clean Ir(111), surface Ir atom (bonded to 9 Ir, and to Cl of the adsorbate; level with the adsorbate-free surface's top heavy atom; one of 5 alike) beside the adsorbed product of the step WCl5 → WCl4* + Cl*, adsorbate coverage of 0.98 per nm² by r2SCAN+rVV10 (remark: the product may have lower forms) => shortest bond length Ir-Ir 2.64 Å, longest bond length Ir-Ir 2.79 Å, bond length Ir-Cl (to the adsorbate) 2.43 Å